Calculated properties

Y2Cr3O12 (#70) | r2SCAN | εs: 9.7
AgRhF4 (#15) | r2SCAN | εs: 6.7
TaSbF10 (#2) | r2SCAN and r2SCAN+rVV10 | εs: 5.3
Pb2Bi2Se5 (#164) | r2SCAN and r2SCAN+rVV10 | εs: 77.0
Ni2GaO2(BO3) ludwigite | r2SCAN+U and HSE06 | εs: 9.2
ZnBeSe2 (#26) | r2SCAN | εs: 8.5
ErCrO4 (#98) | r2SCAN+U and HSE06 | εs: 13.8
CaNi2O4 (#15) | r2SCAN+U and HSE06 | εs: 14.9
Tl2ZrSe3 (#11) | r2SCAN and r2SCAN+rVV10 | εs: 28.3
Al2MoO6 (#136) | r2SCAN | εs: 25.1
RbSb(SO4)F2 (#33) | r2SCAN | εs: 11.1
MnInAlSe4 (I-4) | r2SCAN+rVV10 and HSE06 | εs: 8.6